Calculated properties

crystal  space group  method  E_f [eV/atom]
BiGeLiTe₃  P3m1  DFT-r2SCAN  -0.40